Calculated properties

[r2SCAN] La3Cu2AmO8 (P4mm): magnitude of the spin contribution to the americium magnetic moment in the presence of SOC = 4.91 μB, net spin moment μS from a spin-orbit calculation = 5.20 μB per formula unit
[r2SCAN+rVV10] NaAu(CN3S2)2·3H2O (P-1): dNN(O–H) = 0.97 Å, shortest N–N bond length = 1.28 Å, dNN(C–N) = 1.34 Å, dNN(N–S) = 1.69 Å, dNN(C–S) = 1.70 Å, dNN(Au–S) = 2.30 Å